DFT results

Gd2S2Te (P-3m1), on the lattice of Ac2S2Te | r2SCAN | largest local spin magnetic moment μ_spin 6.774 μ_B